HSE gives the (100) surface of LaPdAuGe2 (space group P4/nmm) (6.6 Å film) an electronic DOS in a window of about ±0.2 eV centered on the Fermi energy of 0.485 states/eV per atom.
HSE predicts that the (100) surface of LaCuAlSi2 (space group I-4m2) (6.1 Å film) has an electronic DOS in a window of about ±0.2 eV centered on the Fermi energy of 0.473 states/eV per atom.
LDA predicts that the (0001) surface of TaZn3 (space group P63/mmc) (20.0 Å film) (remark: doubtful) has an electronic DOS in a window of about ±0.2 eV centered on the Fermi energy of 0.540 states/eV per atom.
SG4 predicts that a (11-20) film of Y3C2 (about 7 Å thick) has an electronic DOS in a window of about ±0.2 eV centered on the Fermi energy of 0.408 states/eV per atom.
GGA-PBEsol gives the (100) surface of PdTe5 (space group P2/m) (10.2 Å film) an electronic DOS in a window of about ±0.2 eV centered on the Fermi energy of 0.590 states/eV per atom.
r²SCAN gives a (11-20) film of Ta4SnC2P (about 8 Å thick (on the ordered crystal's own axes), with Al for the outermost Sn) an electronic DOS in a window of about ±0.2 eV centered on the Fermi energy of 0.559 states/eV per atom.
r²SCAN gives Sr2Ag(001) (space group C2/m, no. 12) (22.5 Å film) an electronic DOS in a window of about ±0.2 eV centered on the Fermi energy of 0.807 states/eV per atom.
HSE predicts that Sc4HfCu5 (space group P4/mmm) has an electronic DOS in a window of about ±0.2 eV centered on the Fermi energy of 0.648 states/eV per atom.
r2SCAN+rVV10 predicts that Hf4Mn(110) (space group I4/m, no. 87) (10.9 Å film) has an electronic DOS in a window of about ±0.2 eV centered on the Fermi energy of 1.135 states/eV per atom.
GGA-PBEsol gives Nb2Ni (space group I4/mcm, no. 140) an electronic DOS in a window of about ±0.2 eV centered on the Fermi energy of 1.178 states/eV per atom, a G_H of 65.42 GPa, a VRH-averaged elastic modulus E of 177.7 GPa, an elastic stiffness coefficient c11 of 297.5 GPa, an elastic stiffness coefficient c12 of 180.9 GPa and an elastic stiffness coefficient c13 of 146.0 GPa.
GGA-PBEsol gives Zr2Sn (space group I4/mcm, no. 140) an electronic DOS in a window of about ±0.2 eV centered on the Fermi energy of 0.515 states/eV per atom, a G_H of 71.22 GPa, a VRH-averaged elastic modulus E of 176.3 GPa, an elastic stiffness coefficient c11 of 180.2 GPa, an elastic stiffness coefficient c12 of 74.75 GPa and an elastic stiffness coefficient c13 of 68.74 GPa.
GGA-PBEsol gives MgAgBi(110) (space group F-43m, no. 216) (7.0 Å film) (remark: doubtful) an electronic DOS in a window of about ±0.2 eV centered on the Fermi energy of 0.262 states/eV per atom.
r2SCAN+SOC gives ZrTiCu (space group I4mm) an electronic DOS in a window of about ±0.2 eV centered on the Fermi energy of 0.571 states/eV per atom and a mean carrier speed at the Fermi energy of 3.438 10⁵ m/s.
r2SCAN+D3(BJ) predicts that CaZn2Al2(110) (space group P4/nmm, no. 129) (6.2 Å film) (remark: doubtful) has an electronic DOS in a window of about ±0.2 eV centered on the Fermi energy of 0.477 states/eV per atom.
r2SCAN+SOC predicts that Ag2Al(010) (space group P2_1/m, no. 11) (10.4 Å film) (remark: doubtful) has an electronic DOS in a window of about ±0.2 eV centered on the Fermi energy of 0.262 states/eV per atom.
SG4 gives the (001) surface of Ag8Al (space group I4/mmm) (6.1 Å film) (remark: doubtful: the k-mesh, or the interpolation on it, may be too coarse) an electronic DOS in a window of about ±0.2 eV centered on the Fermi energy of 0.288 states/eV per atom.
HSE predicts that Ta4Pt5Zn(101) (space group P4/mmm, no. 123) (5.6 Å film) (remark: doubtful) has an electronic DOS in a window of about ±0.2 eV centered on the Fermi energy of 0.498 states/eV per atom.
vdW-DF-cx predicts that a (10-10) film of MnNi5 (about 7 Å thick ({11-20} on the underlying hexagonal axes)) has an electronic DOS in a window of about ±0.2 eV centered on the Fermi energy of 1.643 states/eV per atom, a degree of spin polarisation around E_F of -49.57 % and a highest spin magnetic moment among all atomic sites of 3.107 μB.
SG4 predicts that NiAu2Zn (space group P4mm, no. 99) has an electronic DOS in a window of about ±0.2 eV centered on the Fermi energy of 0.407 states/eV per atom and a mean carrier speed at the Fermi energy of 6.277 10⁵ m/s.
r²SCAN predicts that the (100) surface of triiron aluminide (Fe3Al) (space group I4/mmm, no. 139) (8.0 Å film) has an electronic DOS in a window of about ±0.2 eV centered on the Fermi energy of 0.579 states/eV per atom, a degree of spin polarisation around E_F of -38.07 % and a highest spin magnetic moment among all atomic sites of 2.847 μB.
WC gives the (101) surface of CaLa4N4 (space group I4/m) (8.9 Å film) an electronic DOS in a window of about ±0.2 eV centered on the Fermi energy of 0.667 states/eV per atom.
vdW-DF2 predicts that Pd5Ni(10-10) (space group R32, no. 155) (5.4 Å film) has an electronic DOS in a window of about ±0.2 eV centered on the Fermi energy of 1.806 states/eV per atom, a degree of spin polarisation around E_F of -60.60 % and a highest spin magnetic moment among all atomic sites of 1.080 μB.
MS0 gives ZrFeSb (space group P6_3mc, no. 186) an electronic DOS in a window of about ±0.2 eV centered on the Fermi energy of 0.401 states/eV per atom, a degree of spin polarisation around E_F of -5.26 % and a highest spin magnetic moment among all atomic sites of 1.731 μB.
HSE predicts that Y6BS5(010) (space group C2/m, no. 12) (11.6 Å film) has an electronic DOS in a window of about ±0.2 eV centered on the Fermi energy of 0.393 states/eV per atom.
r²SCAN predicts that Fe8Pt (space group I4/mmm, no. 139) has an electronic DOS in a window of about ±0.2 eV centered on the Fermi energy of 0.431 states/eV per atom, a degree of spin polarisation around E_F of -49.00 % and a highest spin magnetic moment among all atomic sites of 2.789 μB.
HSE gives Ti5Co6Cu(001) (space group Immm, no. 71) (18.1 Å film) an electronic DOS in a window of about ±0.2 eV centered on the Fermi energy of 0.465 states/eV per atom.
HSE predicts that CoNiCu2(11-20) (space group R-3m, no. 166) (7.4 Å film) (remark: doubtful: the cells may be in different spin or electronic states, so their differences needn't come from the stated change) has an electronic DOS in a window of about ±0.2 eV centered on the Fermi energy of 0.248 states/eV per atom, a degree of spin polarisation around E_F of 8.87 % and a highest spin magnetic moment among all atomic sites of 2.129 μB.
r2SCAN+D3(BJ) predicts that YPdZn (space group P-62m) has an electronic DOS in a window of about ±0.2 eV centered on the Fermi energy of 0.677 states/eV per atom.
vdW-DF3-opt1 predicts that Au2SnBi (space group Pmmn, no. 59) has an electronic DOS in a window of about ±0.2 eV centered on the Fermi energy of 0.415 states/eV per atom.
HSE gives BaZnAl2 (space group R-3m, no. 166) an electronic DOS in a window of about ±0.2 eV centered on the Fermi energy of 0.466 states/eV per atom and a mean carrier speed at the Fermi energy of 5.476 10⁵ m/s.
HLE17 gives a (001) film of CoNi (about 8 Å thick ({10-11} on the underlying hexagonal axes)) an electronic DOS in a window of about ±0.2 eV centered on the Fermi energy of 0.941 states/eV per atom, a degree of spin polarisation around E_F of -74.89 % and a highest spin magnetic moment among all atomic sites of 1.816 μB.
SOGGA predicts that Y3NiGa3Sn2(10-10) (space group P-62m, no. 189) (18.7 Å film) has an electronic DOS in a window of about ±0.2 eV centered on the Fermi energy of 0.490 states/eV per atom.